Calculated properties

When F_{O}-Sc_{Hf} in monoclinic HfO2 (P21/c, No. 14) (charge +1, spin 1/2, on the O site with 3 Hf at a mean 2.08 Å, about C1 symmetry, nucleus: O with 3 Hf at 2.05 to 2.12 Å, 2.72 Å from the atom with the most spin) is calculated with r2SCAN on HSE06 geometries, the C_Q(¹⁷O) is 0.89 MHz and the Voronoi spin population of the atom is 0.063 electrons.
When the NH3-assisted Si(NHSiH3)2(NH2)-NHSiH3 + H2O reaction (aqueous Si–N cleavage, silicon nitride cluster model) (extra explicit waters: 3, etchant: 1 M, mechanism: associative) is calculated with r2SCAN-D4/SMD//B3LYP-D4 (remark: this method missed its lab check; the change with temperature is unreliable; ωB97M-V's Si-N barriers are far below those from measured etch rates), the log10 of the reaction rate per bond in 1/s from the Eyring equation at 80 °C with 1 M etchant is 2.8.
When C on N's site next to interstitial H in beta-Si3N4 (P63/m) (on the N site with 3 Si neighbours at a mean 1.74 Å, net spin 1 μB at charge -1 and 0 μB at charge -2, in a metastable form at charge -2) is calculated with DD-r2SCAN (remark: one charge is never the lowest (negative U); the pair isn't bound at some charges), the mass-weighted displacement ΔQ between charge states -1 and -2 is 2.56 amu^½ Å and the max. atomic displacement, -1/-2 is 0.28 Å.
We ran ωB97X-D3(BJ) on the oxidative addition (OA) saddle point of the gas-phase reaction RhH(PF3)3 + H2 → RhH3(PF3)3 (step 2 of 2 on the singlet surface) and found that its length of the H-H bond cleaved in the reaction is 1.21 Å, its Mayer BO for the H-H bond that undergoes cleavage is 0.29, its Rh-H distance, shorter of the reaction's new bonds is 1.61 Å, its bond order from Mayer analysis of the shorter Rh–H bond formed on going from reactants to products is 0.66, its bond distance d_Rh–H of the longer bond created by the reaction is 1.62 Å and its Mayer bond order (MBO) of the longer Rh–H bond made in the reaction is 0.66.
When thermal ALD of RuAl on Al-terminated RuAl(100) from Ru(C6H6)(chd), then AlH(CH3)2 (doses: 10 Pa for 2 s then 100 Pa for 10 s, with 5 s purges, chd: 1,3-cyclohexadiene) is calculated with a mean-field microkinetic model on rev-vdW-DF2 (worse than guessing on published processes) (remark: this model missed its lab check; growth from the precursor alone may be false; the model has no sink for the precursor's carbon, so any that stays limits growth; some by-products' volatility is assumed; the cycles deposit an excess of the co-reactant's metal, off the film's composition, with solid C favoured; the co-reactant alone keeps depositing its own metal), the net Ru loading per cycle at T = 400 °C is 0.59 atoms/nm².
When vacancy-assisted vanadium migration in CNb (Fm-3m, No. 225) (substitutional on the Nb site, paired with V_Nb) is calculated with optB86b-vdW on r2SCAN geometries (remark: not checked against measurements; activation energies built on it missed their lab check), the barrier to long-range 3D migration is 4.64 eV and the peak energy of the highest impurity–vacancy exchange step, measured from the most strongly bound impurity–vacancy pair is 3.81 eV.
When the gas-phase reaction SiH2Cl2 + CH3CH2OH → SiHCl2OCH2CH3 + H2 is calculated with transition-state theory with Eckart tunneling on PW6B95-D3(BJ)//ωB97X-D3(BJ) (remark: the same calculation in ωB97M-V missed its lab check on rates), the decadic logarithm of the reaction rate constant in cm³ per molecule per second at 100 °C in the high-pressure limit is -29.1, the decadic logarithm of the reaction rate constant in cm³ per molecule per second at 200 °C in the high-pressure limit is -26.2, the decadic logarithm of the reaction rate constant in cm³ per molecule per second at 300 °C in the high-pressure limit is -24.3 and the decadic logarithm of the reaction rate constant in cm³ per molecule per second at 400 °C in the high-pressure limit is -22.9.
When InAs (F-43m) with Ca on 3.12% of the In sites (5.6×10²⁰ cm⁻³) (periodic array of neutral dopants, at the undoped r2SCAN+rVV10 lattice, no spin-orbit coupling) is calculated with LAK on r2SCAN geometries (remark: not checked against measurements), the change in VBM energy due to doping, with the host atom cores as reference is 0.021 eV, the spectral weight retained by the valence band edge is 97 %, the Ca contribution to the valence band maximum is 1.6 %, the ΔE_CBM (doped minus undoped, host cores aligned) is 0.107 eV, the CBM spectral weight is 93 % and the Ca contribution to the conduction band minimum is 0.1 %.
We ran HSE06 ΔSCF on r2SCAN+rVV10 geometries on a surface O atom (bonded to H and Ti, and to Ti of the adsorbate; donating an H bond to O; 0.3 Å below the adsorbate-free surface's top heavy atom) beside the adsorbed product of the step O-TiF3* + H2O → O-TiF2(OH)* + HF (earlier: TiF4 binds at O-H and loses F as HF) on hydroxylated anatase TiO2(001) at a terminal OH coverage of 4.7 nm⁻² (0.78 nm⁻² coverage) (remark: its lab check passed, but had no case like this; the real surface's full reconstruction is left out; the product may have lower forms) and found that its BE(O 1s) relative to E_vac of the surface prior to adsorption (single-line experimental calibration) is 536.69 eV and its O 1s binding energy shift relative to the substrate peak is 0.93 eV.
When an extra Cl atom in amorphous Ru80P20 (mean over cells) is calculated with r2SCAN on a learned potential's geometries (remark: a learned potential made the glass; too high, as those sites weren't relaxed in DFT), the median energy of its other sites above the most stable is 2.53 eV.
We ran rev-vdW-DF2 on Al2 adsorbed on single-layer 1T-SnS2 (lowest total energy among the structures sampled, no cluster-surface reaction) (remark: the same calculation in r2SCAN+rVV10 missed its lab check; the intact adatom is only metastable; rests on an intact structure that is metastable against reacting with the surface) and found that its energy gain per atom on clustering of isolated adatoms (positive if clustering is favourable) is -0.01 eV and its energy to remove one atom from the cluster as an isolated adatom is -0.02 eV.
We ran DD-PBE0 on HSE06 geometries on Ir_{Si} in quartz (O2Si) (P3221, No. 154) (charge -2, spin 1/2, about C1 symmetry, nucleus: O with 1 Si at 1.58 Å and 1 Ir at 2.03 Å, 2.03 Å from the atom with the most spin) and found that its isotropic part of the ¹⁷O hyperfine tensor is -1.17 MHz, its anisotropic part b of the ¹⁷O hyperfine interaction (A∥ = a_iso + 2b) is -3.15 MHz and its Voronoi spin population of the atom is 0.020 electrons.
When a surface Zn atom (bonded to 4 O; 1.2 Å below the adsorbate-free surface's top heavy atom) beside intact adsorbed trisilylamine on hydroxylated (0001) surface of wurtzite ZnO with 5.6 bridging OH groups per nm² (0.92 nm⁻² coverage) is calculated with r2SCAN ΔSCF on r2SCAN+rVV10 geometries (remark: its lab check passed, but had no case like this; the slab has an unscreened polarization field; at best metastable, as a reacted form is lower; a bond of the surface opens), the screening component of the substrate-referenced zinc 2p3/2 binding-energy shift is 0.11 eV.
We ran r²SCAN on an H on metal at an O vacancy holding two H (charge 0) in In-Ga-Zn oxide (amorphous, 2:3:1 metal atomic ratio) (remark: such values missed their lab check, which had only other elements; a learned potential made the glass; some sites include a lasting rearrangement of the glass) and found that its magnitude of the ²H NQCC C_Q, 16-site average is 0.073 MHz, its min abs(C_Q) for ²H over 16 sites is 0.037 MHz, its largest ²H NMR quadrupolar coupling magnitude C_Q in a set of 16 sites is 0.108 MHz and its 1σ width of the distribution of ²H quadrupolar coupling (C_Q) magnitudes over 16 sites is 0.018 MHz.
We ran HSE06 on a silicon dangling bond with one oxygen and two silicon neighbors close to the interface of a HfO2/SiO2 bilayer on Si(001) (model 2) (0.5 Å into the Si from interface 1, the upper (001) face of Si against SiO2, total charge -1, reaction: Si-H + H in a bond of the channel → bare Si + H2) (remark: one path at one site in one model; the bonds that change differ from those named; an end point may not be fully relaxed; the products have a lower arrangement; this method missed its lab check) and found that its reverse barrier is 1.01 eV.
We ran r2SCAN ΔSCF on r2SCAN+rVV10 geometries on an O atom (in C5H5MgO3; bonded to C and O; one of 2 alike) of the adsorbed product of the step O-Mg(C5H5)* + O3 → O-Mg(C5H5O3)* (earlier: MgCp2 binds at O-H and loses Cp as CpH) on MgO(111) after surface hydroxylation, with 13.1 OH/nm² in bridging positions (1.09 nm⁻² coverage) (remark: not checked against measurements; the product may have lower forms; less sure, as electrons probably drifted into a level that the hole pulls down) and found that its ΔBE(O 1s) vs. O bonded to O in O3(g) is -5.60 eV and its final-state effect on the oxygen 1s core-level shift from oxygen bonded to another O atom in an isolated O3 molecule is -1.83 eV.
We ran r2SCAN+rVV10 on the etch step (*GeH)(*Si)2SiH + Cl2(g) → (*GeH)(*Si)SiHCl + *SiCl (Cl2 breaking the Si-Si back bond) on (2×1)-reconstructed Si0.5Ge0.5(100) surface with each dimer atom terminated by one hydrogen atom (central Si, starting bonds to H/Si/Si/Ge = 1.49/2.35/2.36/2.46 Å, dissociation of the 2.36 Å bond, 1.22 nm² per cell) (remark: one random arrangement of the alloy) and found that its outward surface dipole change per cell from before to after the step, with any gas-phase product removed is -0.22 e Å.
We ran r2SCAN+rVV10 on polar orthorhombic (Pca21) Hf0.5Zr0.5O2 with Al on 6.25% of the cation sites and H on 3.12% of the anion sites (stress-free, one quasi-random Hf15Zr15Al2O62H2 cell, uniform polarization reversal with oxygen crossing the cation planes, through Pbcm) and found that its mean anion–cation relative displacement is 0.767 Å and its effective charge per anion over the polarization reversal path is -1.99 e.
We ran r2SCAN+rVV10 on a gain peak (mostly the umbrella of CH3 bonded to Si) in the infrared difference spectrum (after less before, reacting groups only, field normal to the surface, 20 cm-1 line width) of the step SiMe3(NMe2) → SiMe3* + NMe2* on Mo(110), with half a layer of O in threefold hollows (2×1) (1.1 nm² cell) (remark: not checked against measurements; the product may have lower forms) and found that its IR intensity increase ΔI per cell, as one line of the same peak height is 13 km/mol.
When Au impurity in CW (P-6m2, No. 187) (element-rich limits at μ_i = μ_i(pure element) or where a vacancy formation energy reaches zero, other compounds neglected) is calculated with PBEsol on r2SCAN geometries (remark: not checked against measurements), the Q_int (equilibrium, W-rich, from the most stable site) is 10.30 eV and the Q_int (equilibrium, C-rich, from the most stable site) is 10.79 eV.
We ran HSE06 on Zr_{Ga}-V_{Ga} in monoclinic Ga2O3 (on Ga bonded to 4 O at 1.84 Å on average and Ga bonded to 4 O at 1.84 Å on average, magnetization 2 μB per cell at charge 0 and 1 μB per cell at charge -1) (remark: it has rearranged away from the named sites; one charge is never the lowest (negative U)) and found that its mass-weighted displacement ΔQ between charge states 0 and -1 is 2.71 amu^½ Å and its max. atomic displacement, 0/-1 is 0.21 Å.
We ran optB88-vdW//rev-vdW-DF2 on the reaction AlH(CH3)2* → AlH(CH3)* + CH3* on Al/Rh-terminated RhAl(110) precovered with 15.8 Rh per nm² (1.01 nm² cell) (remark: this method puts whole depositions too far uphill; a bond is so stretched that an adsorbate may be little more than its pieces; a pose with a barely broken bond is lower; an adsorbed state may be short-lived; it may split as it lands) and found that its Δ_rE for separately adsorbed species is -0.31 eV.
We ran r2SCAN+rVV10//rev-vdW-DF2 on N2O adsorbed on Ir(111) precovered with 9.7 O per nm² (1.03 nm² cell) (remark: the same calculation in rev-vdW-DF2 missed its lab check on clean surfaces; the search may have missed a lower arrangement of the layer) and found that its chemisorption or physisorption energy (negative if bound) is -0.30 eV.
We ran r²SCAN on a Zn atom (bonded to 4 O; to 5 O without the defect; 2.45 Å from the defect) at an O vacancy with one H 2.5 Å away (charge -1; as H on metal; the missing O was bonded to 2 Ga and 2 Zn; the metals nearest to the vacant site are Zn at 1.6 Å, Ga at 2.1 Å, Ga at 2.2 Å, Zn at 2.4 Å and Ga at 3.6 Å) in amorphous GaZnO_x (Ga/Zn = 2/1) (remark: not checked against measurements; a learned potential made the glass; metals trap two of the electrons; without the cell's charged background, about 0.2 eV higher per unit of positive charge; with the core hole its sign may differ) and found that its Zn 1s BE shift (initial state only) vs. mean Zn BE of the defect-free film is 0.55 eV and its ΔE_B(Zn 1s, initial state) with respect to the same site in the defect-free cell is 0.43 eV.
We ran r²SCAN on amorphous InGaZnO4 (quenching rate = 270 K/ps) with one O atom replaced by F (remark: a learned potential made the glass; not checked against measurements; the sites that gave a value needn't be typical) and found that its standard deviation over sites of the Fermi level, counted upwards from the conduction band minimum, at which the ion takes two electrons and parts into a neutral O vacancy and a distant ion (charge +1) is 0.21 eV.
When an isolated Ru adatom at the A-type step (square microfacet) of Ru(0001), with every third edge site occupied by Co is calculated with PBEsol (remark: the same calculation in r2SCAN+rVV10 missed its lab check on barriers; a lower route may have been missed; functionals disagree on its spin; the added element's arrangement is assumed), the edge-diffusion activation barrier at the lower step edge (hop mechanism) is 1.461 eV and the energy barrier for an adatom at the upper step edge to descend by exchange with a step-edge atom is 0.677 eV.
We ran LC-ωPBE-D3(BJ)/SMD//B3LYP-D4 on the aqueous cleavage of the Nb-N bond of NbO(OH)2-NHNbO(OH)2 (a cluster model of the oxidised surface of a nitride of Nb) by F⁻ (3 further explicit waters, etchant at 1 mol/L, a path on which the metal first binds the new group) (remark: this method missed its lab check; the change with temperature is unreliable; the metal has fewer neighbors than in many solids, so may react far more easily than its film; the metal may hold too few waters; ωB97M-V's barriers on metals are below measured ones; forms with a further bridge, which can be much lower, were left out) and found that its log10 of the reaction rate per bond in 1/s from the Eyring equation at 80 °C with 1 M etchant is 8.8.
We ran TASK on a Si vacancy with added 3 H near the interface of Si4O5N2 on Si(001) (1.0 Å into the Si from interface 1) (remark: one site in one model; the same calculation in HSE06 missed its lab check) and found that its E_t − E_v (+1/0), Si is 0.18 eV and its E_t − E_v (0/-1), Si is 0.84 eV.
When Mn_{Al} in zincblende AlP (dopant-favourable growth limit, (Δμ_Mn, Δμ_Al) = (-0.71, -0.98) eV with respect to the elements) is calculated with r2SCAN with HSE06 band edges (remark: the defect may not keep this charge in a larger cell; not checked against measurements), the formation energy E_f of the defect with charge -2 for a Fermi level at the top of the valence band is 5.43 eV.
When Ta_{Si} in 4H-CSi (P63mc, No. 186) (4H polytype, charge -1, spin 1, on the quasi-cubic site of Si, about C3v symmetry, nucleus: Si with 4 C at 1.83 to 1.90 Å, 3.14 Å from the atom with the most spin, mean of 6 alike) is calculated with HSE06 (remark: the isotropic part lacks core polarization), the eigenvalue of A(²⁹Si) closest to zero is -24.8 MHz, the intermediate-magnitude principal value of the ²⁹Si hyperfine tensor is -25.4 MHz and the ²⁹Si HF tensor principal value A_ii (largest in magnitude) is -28.6 MHz.
When a Ga atom (with a share of the trapped electrons; neighbours O at 1.96, 1.97 and 1.97 Å; nearest metal Zn at 2.41 Å; 2.56 Å from the defect) at interstitial H (charge -1; as a hydroxyl; nearest metals Zn at 2.4 Å, Ga at 2.5 Å, Ga at 2.6 Å, Zn at 2.7 Å and Ga at 3.0 Å) in amorphous GaZnO_x (Ga/Zn = 1/1) is calculated with r²SCAN (remark: not checked against measurements; a learned potential made the glass; metals trap two of the electrons; includes a lasting rearrangement of the glass; without the cell's charged background, about 0.2 eV higher per unit of positive charge; with the core hole its sign may differ), the Ga 1s BE shift (initial state only) vs. mean Ga BE of the defect-free film is 0.25 eV and the ΔE_B(Ga 1s, initial state) with respect to the same site in the defect-free cell is 0.30 eV.
When a Zn atom (bonded to 5 O; 3.40 Å from the defect) at an O vacancy holding one H (charge -1; as H on metal; the missing O was bonded to 1 Ga and 2 Zn; nearest metals Ga at 1.6 Å, Zn at 1.7 Å, Zn at 2.3 Å, Zn at 3.1 Å and Zn at 3.2 Å) in In-Ga-Zn oxide (amorphous, 1:1:4 metal atomic ratio) is calculated with r²SCAN (remark: such values missed their lab check; a learned potential made the glass; metals trap two of the electrons, and in HSE06 such forms are almost never as stable as charge +1), the nuclear quadrupole coupling constant C_Q of ⁶⁷Zn is -19.9 MHz and the η (EFG) is 0.88.